Calculated properties

Crystal & Symmetry & System & Functional & Remark & Result \\
\hline
MgPb$_3$S$_2$Se$_2$ & R3m & - & PET-MAD-S 1.6 (machine-learned potential) & - & elastic stiffness constant C$_{44}$ 38.70 GPa; ν (Hill average) 0.293; aggregate compressional wave velocity V$_P$ 3.615 km s⁻¹; S-wave velocity of the polycrystalline material 1.955 km s⁻¹; θ$_D$^el 219.9 K \\
Cu2NbVO6 & R3 & - & DFT-PBEsol & doubtful: the cell and its end members may not have kept one structure & formation energy referenced to the R$\bar{3}$ phases of CuVO$_3$ and CuNbO$_3$ 1.701 meV/atom \\
(100) Sr$_2$Pt$_2$Al$_3$ surface & C2/m & 4.9 Å film & DFT-HSE06 & doubtful & density of states within about 0.2 eV of the Fermi energy 0.477 states/eV per atom \\
CoPt$_2$Al$_4$ & R$\bar{3}$m & neutral missing platinum atom (V$_\text{Pt}$), 28-atom cell, from the pure elements & DFT-PBEsol & - & energy of formation 3.41 eV \\
Cs$_4$Li$_4$Se$_3$S & Cm & - & DFT-r2SCAN & doubtful: the cell and its end members may not have kept one structure & formation energy referenced to the Cmcm phases of CsLiSe and CsLiS 0.909 meV/atom \\
Sc$_4$As$_3$Se & Pm$\bar{3}$m & phosphorus-for-selenium substitution (P$_\text{Se}$), 1 in 4 & DFT-PBEsol & - & density of states within about 0.4 eV of the Fermi energy 0.241 states/eV per atom \\
MgGeSn$_2$O$_6$ & R3 & gallium-for-tin substitution (Ga$_\text{Sn}$) (site 2 of 2), 1 in 8 & DFT-PBEsol & doubtful: the cell isn't fully relaxed & energy of substitution -0.33 eV \\
LaZn5Ga2 & Immm & (100) surface, 10.1 Å film & DFT-HSE06 & - & calculated bandgap energy 0.00 eV \\
(11$\bar{2}$0) AlNbC$_2$ surface & R$\bar{3}$m & 9.3 Å film & vdW-DF-cx & - & density of states within about 0.2 eV of the Fermi energy 0.280 states/eV per atom \\
Zr$_2$PtGa$_2$ & P4/mbm & neutral hydrogen interstitial defect (H$_\text{i}$), 30-atom cell, from the pure elements & r2SCAN+D3(BJ)+SOC & - & energy of formation -0.39 eV \\
PtPd$_3$Ni$_4$Si$_8$ & Pm & neutral missing palladium atom (V$_\text{Pd}$) (site 1 of 3), 32-atom cell, from the pure elements & r2SCAN+SOC & doubtful: it includes the strain energy of another functional's geometry & energy of formation 2.42 eV \\
Sr$_2$FeTaO$_6$ & - & thin (010)-oriented layer, about 11 Å thick & DFT-r2SCAN & not the ground state & ionization energy 5.30 eV \\